Simulation summary

optB88-vdW//r2SCAN+rVV10 predicts that the reaction Cl* + BuSH → SBu* + HCl (BuSH = butanethiol) on Si(100)-(2×1):Cl with one Cl per dimer atom (1.18 nm² supercell) (remark: r2SCAN+rVV10 missed its lab check on barriers; the saddle covers only part of the step) has an activation barrier relative to the adsorbed state of 0.67 eV and an apparent activation energy relative to the separated reactants of 0.19 eV. HSE06-D3(BJ)//r2SCAN+rVV10 predicts that the reaction O-H* + HfCp(OMe)3 → O-Hf(OMe)3* + CpH (HfCp(OMe)3 = (cyclopentadienyl)trimethoxohafnium) on a-SiO2 (4.1 OH/nm²) (1.45 nm² supercell) (remark: r2SCAN+rVV10 missed its lab check on barriers; one patch of a glass that a learned potential made; the adsorbed and transition states count from slightly different forms of the surface; the reference surface relaxed to a lower form; the slab has a lower form) has an activation barrier relative to the adsorbed state of 1.33 eV. r2SCAN+rVV10 predicts that the reaction GaCl3(g) + H* → GaCl2* + HCl(g) (exchange with a surface group; the two bonds swap partners) at a surface Ge atom next to Ge on Si(001)-2x1:H (2.36 nm² surface cell) (remark: not checked against measurements) has an Ea from the adsorbed state of 1.09 eV, a TS energy vs. separated reactants of 0.37 eV, an activation energy of the reverse reaction starting from the adsorbed products of 0.72 eV and an effective energy barrier including the desorption step (largest climb from any state to any later state) of 1.09 eV. RPBE//r2SCAN+rVV10 predicts that the reaction N-H* + SiMe3(NHSiMe3) → N-SiMe2(NHSiMe3)* + CH4 (first ligand exchange) on β-Si3N4(0001) surface with 6.0 NH2/nm² and 6.0 NH/nm² (1.50 nm² supercell) (remark: r2SCAN+rVV10 missed its lab check on barriers) has an activation energy Ea measured from the adsorbed state of 2.90 eV, an energy of the transition state with respect to the infinitely separated reactants of 3.26 eV, an Ea,rev (from adsorbed products) of 3.35 eV and an overall Ea (max. rise from any state to a later state, incl. desorption) of 3.26 eV. RPBE//r2SCAN+rVV10 gives the reaction Ru(tmm)(CO)3 → Ru(tmm)(CO)2* + CO* (Ru(tmm)(CO)3 = tricarbonyl(trimethylenemethane)ruthenium) on bare W(110) surface (1.13 nm² supercell) (remark: r2SCAN+rVV10 missed its lab check on barriers; the adsorbed molecule has a nearly broken bond) an activation barrier relative to the adsorbed state of 0.38 eV. HSE06-D3(BJ)//r2SCAN+rVV10 gives the reaction Hf(NEtMe)4 → Hf(NEtMe)3* + NEtMe* (Hf(NEtMe)4 = tetrakis(ethylmethylamido)hafnium) on bare a-HfO2 (1.19 nm² supercell) (remark: r2SCAN+rVV10 missed its lab check on barriers; crowded by its periodic images; one patch of a glass that a learned potential made; the adsorbed molecule has a nearly broken bond) an activation barrier relative to the adsorbed state of 0.37 eV. optB88-vdW//r2SCAN+rVV10 predicts that the reaction C4H7O2* + H* → C3H8 + CO2* at a full inhibitor layer of butanoic acid (bound by nPrCOOH + OH* → C4H7O2* + H2O; 4.5 per nm²) on a-Al2O3 (7.2 OH/nm²) (1.11 nm² supercell) (remark: r2SCAN+rVV10 missed its lab check on layers' densities and losses; one patch of a glass that a learned potential made; the slab has a lower form) has a kinetic barrier of 2.46 eV. r2SCAN+rVV10 predicts that the etch step *NH + HBr(g) → Br (on 1 Al) + *NH-H (HBr splitting its H-Br bond; once the site has reacted with 1 HBr) on clean (10-10) facet of AlN (0.93 nm² surface cell) (remark: not checked against measurements) has an Ea (from the adsorbed state) of 0.36 eV, an ETS (relative to separated reactants) of -0.34 eV and a reverse barrier of 1.97 eV. r2SCAN+rVV10 predicts that the reaction SiCl2(g) → SiCl2* (addition to dangling bonds; the Si atom bridges the two sites) at two bonded surface atoms (bare Ge and bare Ge) on otherwise H-covered Ge(110) (1.36 nm² cell) (remark: this method missed its lab check on barriers; no saddle was found) has a ΔE‡ (from the start of the path) of 0.00 eV. r2SCAN+rVV10 predicts that the reaction Zr(NMe2)4 → Zr(NMe2)3* + NMe2* (Zr(NMe2)4 = tetrakis(dimethylamido)zirconium) on TiN(100) (clean surface) (1.16 nm² supercell) (remark: this method missed its lab check on barriers; crowded by its periodic images) has an activation barrier relative to the adsorbed state of 1.20 eV and an apparent activation energy relative to the separated reactants of -1.99 eV. HSE06-D3(BJ)//r2SCAN+rVV10 gives the reaction butanal → C4H7O* + H* (as an enolate) on hydroxylated monoclinic ZrO2(-111), with 4.5 bridging OH per nm² (1.33 nm² cell) (remark: r2SCAN+rVV10 missed its lab check on barriers; includes a rearrangement of the surface) an activation barrier relative to the adsorbed state of 0.52 eV. ωB97M-V//r2SCAN+rVV10 predicts that the reaction PH2* → PH* + H* (decomposition of an adsorbed fragment; the group's H moves to a surface C atom that is two bonds from its site) at two neighbouring atoms of a step's edge (C-PH2 and bare C) on H-precovered 4H-SiC(0001) surface with bilayer steps, bare only where the reaction needs open sites (2.62 nm² surface cell) (remark: r2SCAN+rVV10 missed its lab check on barriers) has a ΔE‡ (from the start of the path) of 0.72 eV and a reverse barrier of 1.80 eV.